DFT results

Crystal & Functional & γ$_{int}$ [J m-2] \\
\hline
Lu3Si5 on SiGe(001) & r2SCAN & 0.827 \\